DFT results

HSE06 on r2SCAN geometries run on amorphous phase of In-Ga-Zn-O with 1:3:2 cation stoichiometry, Ga atom (bonded to 4 O; 2.93 Å from the defect) at interstitial H (charge -1; as H on metal; nearest metals Ga at 1.6 Å, Zn at 2.0 Å, Ga at 2.6 Å, Ga at 2.9 Å and Ga at 3.0 Å) (remark: such values missed their lab check; a learned potential made the glass; usually not the lowest form at this charge) finished: ⁷¹Ga quadrupole coupling constant (C_Q) = 18.4 MHz
r2SCAN with semicore states run on amorphous phase of In-Ga-Zn-O with 3:1:1 cation stoichiometry, Ga atom (bonded to 5 O at 1.88 to 2.01 Å), quenched structure 3, no defects (remark: such values missed their lab check; a learned potential made the glass) finished: ⁷¹Ga quadrupole coupling constant (C_Q) = -12.6 MHz
LAK on r2SCAN geometries run on amorphous In-Ga-Zn oxide (In:Ga:Zn = 1:1:4), Ga atom (bonded to 4 O; 3.43 Å from the defect) at an O vacancy holding one H (charge +1; as H on metal; the missing O was bonded to 1 In and 3 Zn; nearest metals Zn at 1.9 Å, Zn at 1.9 Å, Zn at 1.9 Å, In at 2.4 Å and Zn at 3.4 Å) (remark: such values missed their lab check; a learned potential made the glass) finished: ⁷¹Ga quadrupole coupling constant (C_Q) = -10.5 MHz
DFT-r2SCAN run on amorphous-phase Ga2O3, Ga atom (with a share of the trapped electrons; neighbours O at 1.90, 1.90 and 1.93 Å; nearest metal Ga at 2.60 Å; 1.36 Å from the defect) at an O vacancy (charge 0; the missing O was bonded to 3 Ga; nearest metals Ga at 1.4 Å, Ga at 1.6 Å, Ga at 2.1 Å, Ga at 3.0 Å and Ga at 3.4 Å) (remark: such values missed their lab check; a learned potential made the glass) finished: ⁷¹Ga quadrupole coupling constant (C_Q) = -18.5 MHz, EFG asymmetry parameter η = 0.77
LAK on r2SCAN geometries run on a-In-Ga-O (cation ratio In:Ga = 1:2), Ga atom (bonded to 4 O; 2.94 Å from the defect) at an O vacancy holding one H (charge -1; as H on metal; the missing O was bonded to 4 Ga; nearest metals Ga at 1.7 Å, Ga at 2.0 Å, Ga at 2.2 Å, Ga at 2.2 Å and Ga at 3.3 Å) (remark: such values missed their lab check; a learned potential made the glass; it may ionize in a larger cell; metals trap two of the electrons, and in HSE06 such forms are almost never as stable as charge +1) finished: ⁷¹Ga quadrupole coupling constant (C_Q) = 7.4 MHz
DFT-r2SCAN run on a-Ga-Zn-O (cation ratio Ga:Zn = 1:2), Ga atom (bonded to 4 O; 3.87 Å from the defect) at an O vacancy (charge +2; the missing O was bonded to 2 Ga and 2 Zn; nearest metals Ga at 2.1 Å, Zn at 2.4 Å, Zn at 2.8 Å, Ga at 3.0 Å and Zn at 3.4 Å) (remark: such values missed their lab check; a learned potential made the glass; includes a lasting rearrangement of the glass) finished: ⁷¹Ga quadrupole coupling constant (C_Q) = -16.5 MHz, EFG asymmetry parameter η = 0.80
HSE06 on r2SCAN geometries run on a-In-Ga-O (cation ratio In:Ga = 1:5), Ga atom (bonded to 4 O; 3.40 Å from the defect) at an O vacancy (charge 0; the missing O was bonded to 1 In and 2 Ga; nearest metals In at 1.5 Å, Ga at 1.8 Å, Ga at 2.5 Å, Ga at 3.4 Å and Ga at 3.7 Å) (remark: such values missed their lab check; a learned potential made the glass) finished: ⁷¹Ga quadrupole coupling constant (C_Q) = 17.7 MHz
DFT-r2SCAN run on amorphous-phase InGaZnO4, Ga atom (bonded to 5 O; 3.50 Å from the defect) at interstitial H (charge -1; as H on metal; nearest metals In at 1.8 Å, Zn at 2.0 Å, Ga at 2.9 Å, Ga at 3.0 Å and Ga at 3.2 Å) (remark: such values missed their lab check; a learned potential made the glass; usually not the lowest form at this charge; includes a lasting rearrangement of the glass) finished: ⁷¹Ga quadrupole coupling constant (C_Q) = 22.8 MHz, EFG asymmetry parameter η = 0.57
DFT-r2SCAN run on amorphous In-Ga-Zn oxide (In:Ga:Zn = 2:1:3), Ga atom (bonded to 4 O; to 5 O without the defect; 2.52 Å from the defect) at an O vacancy (charge +2; the missing O was bonded to 1 In, 1 Ga and 2 Zn; nearest metals Zn at 2.1 Å, Zn at 2.2 Å, In at 2.4 Å, Ga at 2.5 Å and In at 3.0 Å) (remark: such values missed their lab check; a learned potential made the glass) finished: ⁷¹Ga quadrupole coupling constant (C_Q) = -31.0 MHz, EFG asymmetry parameter η = 0.65
r2SCAN with semicore states run on amorphous In-Ga-Zn oxide (In:Ga:Zn = 1:4:1), Ga atom (bonded to 4 O at 1.83 to 1.88 Å), defect-free, quenched sample 1 (remark: such values missed their lab check; a learned potential made the glass) finished: ⁷¹Ga quadrupole coupling constant (C_Q) = 15.0 MHz
DFT-r2SCAN run on a-In-Ga-O (cation ratio In:Ga = 1:1), Ga atom (bonded to 4 O; to 5 O without the defect; 2.27 Å from the defect) at an O vacancy holding two H (charge +2; as one H on metal and a hydroxyl; the missing O was bonded to 1 In and 2 Ga; nearest metals In at 2.0 Å, Ga at 2.2 Å, Ga at 2.2 Å, Ga at 3.2 Å and In at 3.3 Å) (remark: such values missed their lab check; a learned potential made the glass; the structure isn't a minimum in HSE06) finished: ⁷¹Ga quadrupole coupling constant (C_Q) = 18.5 MHz, EFG asymmetry parameter η = 0.78
DFT-r2SCAN run on a-Ga-Zn-O (cation ratio Ga:Zn = 2:1), Ga atom (with a share of the trapped electrons; neighbours O at 1.94, 1.95 and 2.05 Å; nearest metal Zn at 2.42 Å; 4.25 Å from the defect) at interstitial H (charge -1; as a hydroxyl; nearest metals Zn at 2.6 Å, Zn at 2.6 Å, Zn at 2.6 Å, Zn at 2.7 Å and Zn at 2.7 Å) (remark: such values missed their lab check; a learned potential made the glass; metals trap two of the electrons, and in HSE06 such forms are almost never as stable as charge +1; includes a lasting rearrangement of the glass) finished: ⁷¹Ga quadrupole coupling constant (C_Q) = -26.9 MHz, EFG asymmetry parameter η = 0.41